Te-substituted 3C-SiC (F-43m, 0.926% of the C sublattice, dopant concentration 4.5×10²⁰ cm⁻³), periodic neutral impurities, r2SCAN lattice of the undoped host by r2SCAN (remark: not checked against measurements) => average relative change in lattice parameter for an unconstrained cell 0.298 %, fractional lattice constant change divided by dopant number density 6.66 Å3, computed ΔEg from dopant-induced strain only 0.006 eV
F-43m SiGe containing 8.7×10²⁰ cm⁻³ of B_Si defects (3.7% of Si sites), ordered alloy, neutral dopants in a periodic supercell, undoped r2SCAN lattice parameters by r2SCAN (remark: not checked against measurements) => average relative change in lattice parameter for an unconstrained cell -0.479 %, fractional lattice constant change divided by dopant number density -5.52 Å3, computed ΔEg from dopant-induced strain only -0.022 eV
2H-MoTe2 (P63/mmc) substitutionally doped with niobium to 4.1×10²⁰ cm⁻³ (3.12% of the molybdenum sites), layered bulk, ordered array of neutral dopants, undoped r2SCAN+rVV10 cell by r2SCAN+rVV10 (remark: not checked against measurements; rough, as the carriers share unlike valleys) => average relative change in lattice parameter for an unconstrained cell -0.012 %, c-axis lattice strain upon cell relaxation -0.469 %, in-plane lattice strain (⊥ c) on relaxing the cell 0.217 %, fractional lattice constant change divided by dopant number density -0.28 Å3, computed ΔEg from dopant-induced strain only -0.030 eV
F-43m SiGe containing 3.7×10²⁰ cm⁻³ of Tl_Ge defects (1.56% of Ge sites), ordered alloy, neutral dopants in a periodic supercell, undoped r2SCAN lattice parameters by r2SCAN (remark: not checked against measurements) => average relative change in lattice parameter for an unconstrained cell 0.142 %, fractional lattice constant change divided by dopant number density 3.87 Å3, computed ΔEg from dopant-induced strain only 0.007 eV
Si-substituted ZnO (P63mc, Zn-site dopant fraction 1.39%, dopant density 5.9×10²⁰ cm⁻³), periodic neutral impurities, r2SCAN lattice of the undoped host by r2SCAN (remark: not checked against measurements) => average relative change in lattice parameter for an unconstrained cell 0.063 %, c-axis lattice strain upon cell relaxation 0.153 %, in-plane lattice strain (⊥ c) on relaxing the cell 0.018 %, fractional lattice constant change divided by dopant number density 1.08 Å3, computed ΔEg from dopant-induced strain only -0.004 eV
2H-MoS2 (P63/mmc) substitutionally doped with tantalum to 3.7×10²⁰ cm⁻³ (2% of the molybdenum sites), layered bulk, ordered array of neutral dopants, undoped r2SCAN+rVV10 cell by r2SCAN+rVV10 (remark: not checked against measurements) => average relative change in lattice parameter for an unconstrained cell -0.044 %, c-axis lattice strain upon cell relaxation -0.461 %, in-plane lattice strain (⊥ c) on relaxing the cell 0.165 %, fractional lattice constant change divided by dopant number density -1.18 Å3, computed ΔEg from dopant-induced strain only -0.028 eV
bulk SnO2 (P42/mnm) in which Zr substitutes for 6.25 mol% of the Sn (dopant density 1.7×10²¹ cm⁻³), periodic neutral impurities, r2SCAN lattice of the undoped host by r2SCAN (remark: not checked against measurements) => average relative change in lattice parameter for an unconstrained cell 0.149 %, c-axis lattice strain upon cell relaxation 0.133 %, in-plane lattice strain (⊥ c) on relaxing the cell 0.157 %, fractional lattice constant change divided by dopant number density 0.87 Å3, computed ΔEg from dopant-induced strain only -0.051 eV
bulk SnO2 (P42/mnm) in which Ce substitutes for 6.25 mol% of the Sn (dopant density 1.7×10²¹ cm⁻³), periodic neutral impurities, r2SCAN lattice of the undoped host by r2SCAN (remark: not checked against measurements) => average relative change in lattice parameter for an unconstrained cell 0.626 %, c-axis lattice strain upon cell relaxation 0.764 %, in-plane lattice strain (⊥ c) on relaxing the cell 0.557 %, fractional lattice constant change divided by dopant number density 3.63 Å3, computed ΔEg from dopant-induced strain only -0.223 eV
crystalline germanium (Fd-3m) with 3.4×10²⁰ cm⁻³ of aluminum impurities occupying 0.781% of the lattice sites, periodic neutral impurities, r2SCAN lattice of the undoped host by r2SCAN => average relative change in lattice parameter for an unconstrained cell 0.023 %, fractional lattice constant change divided by dopant number density 0.68 Å3
InGaZnO4 (R3m) containing 1.4×10²¹ cm⁻³ of F_O defects (2.78% of O sites), crystal with Ga and Zn in separate layers, periodic array of neutral dopants, site beside 1 Ga and 3 Zn, at the undoped r2SCAN lattice, site symmetry m by r2SCAN (remark: not checked against measurements; another form is close in energy, and other methods may prefer it) => average relative change in lattice parameter for an unconstrained cell 0.306 %, c-axis lattice strain upon cell relaxation 0.555 %, in-plane lattice strain (⊥ c) on relaxing the cell 0.181 %, fractional lattice constant change divided by dopant number density 2.24 Å3, computed ΔEg from dopant-induced strain only -0.042 eV
F-43m SiGe containing 3.7×10²⁰ cm⁻³ of C_Si defects (1.56% of Si sites), ordered alloy, neutral dopants in a periodic supercell, undoped r2SCAN lattice parameters by r2SCAN (remark: not checked against measurements) => average relative change in lattice parameter for an unconstrained cell -0.256 %, fractional lattice constant change divided by dopant number density -6.99 Å3, computed ΔEg from dopant-induced strain only -0.012 eV
F-43m GaAs containing 8.1×10²⁰ cm⁻³ of Sn_Ga defects (3.7% of Ga sites), periodic neutral impurities, r2SCAN lattice of the undoped host by r2SCAN (remark: rough, as the carriers share unlike valleys) => average relative change in lattice parameter for an unconstrained cell 0.533 %, fractional lattice constant change divided by dopant number density 6.55 Å3